DFT results

[r2SCAN] hexagonal Bi2Ge3O9 (space group P63/m, no. 176): E_form = -1.65 eV per atom